Calculated properties

Sc–VO pair (threefold O site) in ZrO2 at Δμ(O) = −4 eV | HSE (remark: Fermi level 2 eV below the conduction edge) | E^f 1.25 eV
Sr–VO pair (threefold O site) in HfO2 at Δμ(O) = −1.9 eV | VASP (PBEsol, Makov-Payne) (remark: Fermi level 2 eV below the conduction edge) | E^f 2.56 eV